Computed values

At the r2SCAN-D4//ωB97X-D3(BJ) level, the dissociative attachment process e + NbCl₅ → Cl⁻ + NbCl₄ in the gas phase (remark: not checked against measurements) shows a minimum energy thermochemically required for the reaction at 0 K of -0.45 eV.
According to r2SCAN-D4//ωB97X-D3(BJ), the gas-phase dissociative electron attachment e⁻ + MoCl5(OMe2) → MoCl5⁻ + Me2O (remark: not checked against measurements) has a minimum energy thermochemically required for the reaction at 0 K of -3.25 eV.
At the r2SCAN-D4//ωB97X-D3(BJ) level, the electron-induced dipolar dissociation of gaseous IrO₄ into O⁻ and IrO₃⁺ (remark: not checked against measurements) shows a minimum energy thermochemically required for the reaction at 0 K of 12.03 eV.
According to CCSD(T)//ωB97X-D3(BJ), the gas-phase dissociative electron attachment e⁻ + ZrF(NMe2) → ZrF + NMe2⁻ (remark: not checked against measurements; a ground state's spin is unsure) has a minimum energy thermochemically required for the reaction at 0 K of 3.23 eV.
At the CCSD(T)//ωB97X-D3(BJ) level, the gas-phase dissociative ionization e⁻ + MoOBr2 → MoBr2 + O⁺ + 2 e⁻ (remark: not checked against measurements; some of this molecule's thresholds have a large triples correction) shows a minimum energy thermochemically required for the reaction at 0 K of 20.28 eV.
At the B2GP-PLYP-D3(BJ)//ωB97X-D3(BJ) level, the gas-phase dissociative electron attachment e⁻ + Sb(OMe) → Sb + OCH3⁻ (remark: not checked against measurements) shows a minimum energy thermochemically required for the reaction at 0 K of 1.01 eV.
At the CCSD(T)//ωB97X-D3(BJ) level, the gas-phase dissociative ionization e⁻ + CdMe2 → CdMe + CH3⁺ + 2 e⁻ (remark: not checked against measurements) shows a minimum energy thermochemically required for the reaction at 0 K of 12.48 eV.
At the r2SCAN-D4//ωB97X-D3(BJ) level, the gas-phase ion-pair formation e⁻ + MnCp(NH2) → Mn(NH2)⁺ + Cp⁻ + e⁻ (remark: not checked against measurements) shows a minimum energy thermochemically required for the reaction at 0 K of 8.61 eV.
At the CCSD(T)//ωB97X-D3(BJ) level, the gas-phase dissociative ionization e⁻ + EtNH2 → NHEt + H⁺ + 2 e⁻ (parent molecule: ethylamine) shows a minimum energy thermochemically required for the reaction at 0 K of 17.81 eV.
According to B2GP-PLYP-D3(BJ)//ωB97X-D3(BJ), the gas-phase ion-pair process e⁻ + CH₂SiH₃ → SiH₃⁺ + CH₂⁻ + e⁻ (parent molecule: silylmethyl radical) (remark: not checked against measurements) has a minimum energy thermochemically required for the reaction at 0 K of 11.59 eV.
At the B2GP-PLYP-D3(BJ)//ωB97X-D3(BJ) level, the gas-phase ion-pair formation e⁻ + GeN → Ge⁻ + N⁺ + e⁻ (parent molecule: germanium mononitride) (remark: not checked against measurements; spin-contaminated) shows a minimum energy thermochemically required for the reaction at 0 K of 16.66 eV.
At the r2SCAN-D4//ωB97X-D3(BJ) level, the gas-phase ion-pair formation e⁻ + GeH3(NHMe) → GeH2(NHMe)⁺ + H⁻ + e⁻ (remark: not checked against measurements) shows a minimum energy thermochemically required for the reaction at 0 K of 9.27 eV.
According to ωB97M-V//ωB97X-D3(BJ), the gas-phase ion-pair formation e⁻ + BMe(OtBu) → B(OtBu)⁺ (as loosely held pieces) + CH3⁻ + e⁻ (remark: not checked against measurements) has a minimum energy thermochemically required for the reaction at 0 K of 10.42 eV.
At the r2SCAN-D4//ωB97X-D3(BJ) level, dissociative electron ionisation of an isolated ZrCl₃(NC₄H₈) molecule giving neutral ZrCl₂(NC₄H₈), Cl⁺ and 2 outgoing electrons (ligand: pyrrolidino) (remark: not checked against measurements) shows a minimum energy thermochemically required for the reaction at 0 K of 18.06 eV.
According to ωB97M-V//ωB97X-D3(BJ), the gas-phase dissociative ionization e⁻ + GeF2(NH2)2 → GeF2(NH2)⁺ + NH2 + 2 e⁻ (remark: not checked against measurements) has a minimum energy thermochemically required for the reaction at 0 K of 12.28 eV.
At the r2SCAN-D4//ωB97X-D3(BJ) level, the gas-phase dissociative ionization e⁻ + Rh(Me-amd)(CO) → Rh(CO) + Me-amd⁺ (rearranged) + 2 e⁻ (Me-amd: N,N'-dimethylacetamidinato) (remark: not checked against measurements) shows a minimum energy thermochemically required for the reaction at 0 K of 11.51 eV.
According to r2SCAN-D4//ωB97X-D3(BJ), the dissociative attachment of a free electron to Si(O)H(OH) (gas phase, products SiH(OH)⁻ and O) (remark: not checked against measurements) has a minimum energy thermochemically required for the reaction at 0 K of 5.90 eV.
According to B2GP-PLYP-D3(BJ)//ωB97X-D3(BJ), the gas-phase dissociative electron attachment e⁻ + SiEt(NMe2) → SiEt⁻ + NMe2 (remark: not checked against measurements) has a minimum energy thermochemically required for the reaction at 0 K of 3.18 eV.
According to B2GP-PLYP-D3(BJ)//ωB97X-D3(BJ), the gas-phase dissociative ionization e⁻ + i-Si4H10 → SiH(SiH3)2⁺ + SiH3 + 2 e⁻ (remark: not checked against measurements) has a minimum energy thermochemically required for the reaction at 0 K of 10.42 eV.
At the r2SCAN-D4//ωB97X-D3(BJ) level, dissociative electron attachment to gas-phase Zr(SH)₂ forming SH⁻ and Zr(SH) (remark: not checked against measurements; a ground state's spin is unsure) shows a minimum energy thermochemically required for the reaction at 0 K of 1.80 eV.
At the r2SCAN-D4//ωB97X-D3(BJ) level, gas-phase CO⁺ formation via e⁻ + MnI(CO) → MnI + CO⁺ + 2e⁻ (remark: not checked against measurements) shows a minimum energy thermochemically required for the reaction at 0 K of 14.81 eV.
At the ωB97M-V//ωB97X-D3(BJ) level, the gas-phase dissociative electron attachment e⁻ + MgMe(NH2) → Mg(NH2)⁻ + CH3 (remark: not checked against measurements) shows a minimum energy thermochemically required for the reaction at 0 K of 1.78 eV.
At the r2SCAN-D4//ωB97X-D3(BJ) level, the gas-phase dissociative ionization e⁻ + Co(EtCp)H → CoH⁺ + EtCp + 2 e⁻ (remark: not checked against measurements) shows a minimum energy thermochemically required for the reaction at 0 K of 11.38 eV.
At the ωB97M-V//ωB97X-D3(BJ) level, the gas-phase dissociative ionization e⁻ + InHMeCl → InHMe + Cl⁺ + 2 e⁻ (remark: not checked against measurements) shows a minimum energy thermochemically required for the reaction at 0 K of 17.28 eV.